We ran DFT (PBEsol) on the band of the O-H stretch of weakly hydrogen-bonded OH bonded to Hf and Si (one mode per cell) at the reacting site after the step O-H* + HfCl4 → O-HfCl3* + HCl on (0001)-oriented SiC (4H polytype) with one OH bonded to each uppermost silicon atom (1.0 nm² supercell) (remark: an idealized termination; the product may have lower forms) and found that its mean length of the stretching bonds is 0.990 Å.
We ran rev-vdW-DF2 on the band of the Si-O stretch of OH bonded to Si (mixed with the motion of the slab's own bonds; 3 modes per cell) at the reacting site after the step Mo(CO)6 → Mo(CO)5* + CO on α-cristobalite SiO2(101) with 4.9 single silanols per nm² (1.6 nm² cell) (remark: the product may have lower forms) and found that its mean length of the stretching bonds is 1.635 Å.
When the band of the symmetric Si-C stretch of CH3 bonded to Si (one mode per cell) at the reacting site after the step O-H* + SiMe3(NMe2) → O-SiMe3* + HNMe2 on GaAs(110), with one OH on each top Ga and one H on each top As (1.4 nm² cell) is calculated with rev-vdW-DF2 (remark: the product may have lower forms), the mean length of the stretching bonds is 1.881 Å.
We ran rev-vdW-DF2 on the band of the Si-N stretch of NH2 bonded to Si (2 modes per cell) at the reacting site after the step N-H* + SiPh(OMe)3 → N-SiPh(OMe)2* + MeOH on β-Si3N4(0001) with NH2 and NH coverages of 6.0 and 6.0 nm⁻² (1.5 nm² supercell) (remark: the product may have lower forms) and found that its mean length of the stretching bonds is 1.739 Å.
We ran DFT (PBEsol) on the band of the Ir-Si stretch of Si bonded to Ir and three Si (mixed with the motion of the slab's own bonds; one mode per cell) at the reacting site after the step Si-H* + Ir(acac)3 → Si-Ir(acac)2* + Hacac on hydrogen-terminated silicon (100)-(2×1) with one hydrogen atom at each end of every dimer (1.2 nm² supercell) (remark: the product may have lower forms) and found that its mean length of the stretching bonds is 2.314 Å.
When the band of the symmetric Mo-C stretch of CH3 bonded to three Mo (one mode per cell) at the reacting site after the step AlMe2(OiPr) → AlMe(OiPr)* + Me* on pristine Mo(110) slab (1.1 nm² supercell) is calculated with DFT (PBEsol) (remark: the product may have lower forms), the mean length of the stretching bonds is 2.309 Å.
When the band of the O-H stretch of weakly hydrogen-bonded OH bonded to two Al (the higher in wavenumber of 2 such; one mode per cell) at the reacting site before the step O-SiMe3* + TiCl4 → O-TiCl3* + SiMe3Cl (earlier: SiMe3(NMe2) binds at O-H and loses NMe2 as HNMe2) on hydroxylated α-Al2O3(0001) surface with 15.3 bridging OH groups per nm² (1.4 nm² supercell) is calculated with r2SCAN+rVV10, the mean length of the stretching bonds is 0.955 Å, the Cartesian force constant between the bond's two atoms (along the bond) is 51.3 eV/Å² and the hydrogen-bond length from H to C is 2.22 Å.
We ran rev-vdW-DF2 on the band of the C-C stretch of CH3 bonded to C (mixed with the rock of CH3 bonded to C; the highest in wavenumber of 4 such; 2 modes per cell) at the reacting site after the step SiH3(NiPr2) → SiH3* + NiPr2* on pristine Ru(0001) slab (1.0 nm² supercell) (remark: the product may have lower forms) and found that its mean length of the stretching bonds is 1.534 Å.
We ran rev-vdW-DF2 on the band of the antisymmetric Si-C stretch of CH3 bonded to Si (mixed with the rock of CH3 bonded to Si; 2 modes per cell) at the reacting site after the step O-H* + SiMe3(NMe2) → O-SiMe3* + HNMe2 on AlN(10-10), with one OH on each top Al and one H on each top N (0.9 nm² cell) (remark: the product may have lower forms) and found that its mean length of the stretching bonds is 1.879 Å.
When the band of the Hf-O stretch of O bonded to Hf and Si (one mode per cell) at the reacting site after the step O-H* + SiMe3Cl → O-SiMe3* + HCl on hydroxylated m-HfO2(-111) surface (OH coverage: 2.3 nm⁻² terminal, 2.3 nm⁻² bridging) (1.3 nm² supercell) is calculated with r2SCAN+rVV10 (remark: the product may have lower forms), the mean length of the stretching bonds is 2.005 Å and the Cartesian force constant between the bond's two atoms (along the bond) is 12.3 eV/Å².
We ran DFT (PBEsol) on the band of the antisymmetric Si-C stretch of CH3 bonded to Si (mixed with the rock of CH3 bonded to Si; 2 modes per cell) at the reacting site after the step Ge-H* + SiMe3(NMe2) → Ge-SiMe3* + HNMe2 on hydrogen-terminated germanium (100)-(2×1) with one hydrogen atom at each end of every dimer (1.3 nm² supercell) (remark: the product may have lower forms) and found that its mean length of the stretching bonds is 1.875 Å.
When the band of the symmetric W-C stretch of C bonded to O, Ru and three W (mixed with the Ru-C stretch of C bonded to O, Ru and three W; one mode per cell) at the reacting site after the step Ru(dmbd)(CO)3 → Ru(dmbd)(CO)2* + CO* (dmbd = 2,3-dimethylbutadiene) on pristine W(110) slab (1.1 nm² supercell) is calculated with r2SCAN+rVV10 (remark: the product may have lower forms), the mean length of the stretching bonds is 2.166 Å, the Cartesian force constant between the bond's two atoms (along the bond) is 6.1 eV/Å² and the share of the named motion in the band is 17 %.
We ran r2SCAN+rVV10 on the band of the symmetric Mo-F stretch of F bonded to Mo (one mode per cell) at the reacting site after the step MoF6 → MoF5* + F* on pristine Ir(111) slab (1.0 nm² supercell) (remark: the product may have lower forms) and found that its mean length of the stretching bonds is 1.839 Å and its Cartesian force constant between the bond's two atoms (along the bond) is 25.4 eV/Å².
When the band of the Hf-O stretch of O bonded to Hf and three La (mixed with the La-O stretch of O bonded to Hf and three La; one mode per cell) at the reacting site before the step O-HfCl3* + H2O → O-HfCl2(OH)* + HCl (earlier: HfCl4 binds at O-H and loses Cl as HCl) on hydroxylated hexagonal La2O3(0001) surface with 10.0 OH/nm² (1.2 nm² supercell) is calculated with DFT (PBEsol) (remark: one of several forms of this termination), the mean length of the stretching bonds is 1.958 Å.
We ran r2SCAN+rVV10 on the band of the O-H stretch of hydrogen-bonded OH bonded to two Zr (3 modes per cell) at the reacting site before the step O-H* + SiMe3(NMe2) → O-SiMe3* + HNMe2 on hydroxyl-covered monoclinic ZrO2(001) with 7.5 bridged OH groups per nm² (1.1 nm² supercell) and found that its mean length of the stretching bonds is 0.976 Å, its Cartesian force constant between the bond's two atoms (along the bond) is 42.8 eV/Å² and its hydrogen-bond length from H to O is 2.06 Å.
When the band of the antisymmetric C-H stretch of CH3 bonded to C (4 modes per cell) at the reacting site before the step O-H* + O-SiH2(NEt2)* → (O)2SiH2* + HNEt2 (earlier: SiH2(NEt2)2 binds at O-H and loses NEt2 as HNEt2) on amorphous InGaZnO4 with 6.9 OH per nm² (1.2 nm² cell) is calculated with r2SCAN+rVV10 (remark: one small patch, and a learned potential made the glass), the mean length of the stretching bonds is 1.093 Å and the Cartesian force constant between the bond's two atoms (along the bond) is 29.8 eV/Å².